Calculated properties

ordered Rb$_{0.5}$K$_{0.5}$CaP (P4mm) | PET-OMat-S (machine-learned potential) (remark: without LO-TO splitting) | top zone-centre optical mode: 240 cm⁻¹
antifluorite lithium telluride, -0.5% (001) biaxial strain | HSE06 hybrid DFT | lowest q = 0 optical phonon frequency ν$_{opt}$ (minus sign if imaginary): 255.1 cm⁻¹